DFT results

According to r²SCAN+rVV10 with HSE06 band edges, Pna21 LiB3O5(100) on I-42d CuGaS2(110) has a VBO (LiB3O5 − CuGaS2) of -4.16 eV and a CBO (LiB3O5 − CuGaS2) of 2.07 eV. At the r²SCAN+rVV10 with HSE06 band edges level, the cubic AlAs (110)/tetragonal HfO2 (100) interface, lattice match 2 shows a VBO (AlAs − HfO2) of 3.77 eV and a CBO (AlAs − HfO2) of -0.550 eV. At the r²SCAN+rVV10 with HSE06 band edges level, the chalcopyrite-type CuPN2 (100)/cubic CuI (111)A interface, lattice match 3 shows a VBO (CuPN2 − CuI) of -0.611 eV and a CBO (CuPN2 − CuI) of 0.122 eV. According to r²SCAN+rVV10 with HSE06 band edges, Fm-3m PbS(100) on Ibam Na3AgO2(110) has a VBO (PbS − Na3AgO2) of 0.484 eV and a CBO (PbS − Na3AgO2) of -1.37 eV. According to r²SCAN+rVV10 with HSE06 band edges, the rhombohedral RbYS2 (0001)/monoclinic Zn3Mo2O9 (001) interface has a VBO (RbYS2 − Zn3Mo2O9) of 3.59 eV and a CBO (RbYS2 − Zn3Mo2O9) of 2.41 eV. According to r²SCAN+rVV10 with HSE06 band edges, the cubic GaSb (110)/orthorhombic BiInO3 (010) interface has a VBO (GaSb − BiInO3) of 2.63 eV and a CBO (GaSb − BiInO3) of -0.591 eV. According to r²SCAN+rVV10 with HSE06 band edges, Pnna SnWO4(010) on Pnma Tl2BeF4(100) has a VBO (SnWO4 − Tl2BeF4) of 1.38 eV and a CBO (SnWO4 − Tl2BeF4) of -1.91 eV. According to r²SCAN+rVV10 with HSE06 band edges, the tetragonal AlGaAs2 (112) [zincblende (110)]/tetragonal ZnF2 (100) interface has a VBO (AlGaAs2 − ZnF2) of 4.96 eV and a CBO (AlGaAs2 − ZnF2) of 0.561 eV.